Simulation summary

| Compound | System | Theory | Remark | Hf 4f binding-energy shift from gaseous HfF₄ (Fermi-level reference for the solid, vacuum-level reference for the gas) [eV] |
|---|---|---|---|---|
| monoclinic HfO₂(010) slab contacted on both sides by TiN(001), with a surplus of 7.5 O atoms nm⁻² | Hf atom (bonded to 6 O at 1.96 to 2.23 Å; 3.0 Å into the monoclinic HfO2(010) from the electrode's outer plane) in a stack | LAK ΔSCF on r2SCAN geometries | atoms' shifts narrowly missed their lab check; one small model of the interface; the oxide's binding energies are probably too high | -8.76 |